Calculated properties

| compound | space group | case | functional | total magnetic moment per atom [Bohr magnetons per atom] |
|---|---|---|---|---|
| Co2FeNPd | P4/mmm | [110], [001] shear strain component = +1.12% | SCAN | 1.33 |
| CoCu5 | P2/m | - | DFT-HSE06 | 0.33 |